Calculated properties

1. AsGa<sub>3</sub>NP [P3m1, No. 156], -2.4% (11-20) biaxial strain: PBE D(E) averaged from about 0.2 eV below to about 0.2 eV above E<sub>F</sub> 0.070 states/eV per atom, strain energy E<sub>s</sub> 11.20 meV/atom, mean biaxial stress (tension positive) -4.207 GPa